| Formula | Symmetry | Case | Theory | VBM depth below vacuum [eV] |
|---|---|---|---|---|
| MgZn2F6(10-10) | P-31m, No. 162 | 4.4 Å film | r2SCAN meta-GGA | 8.0 |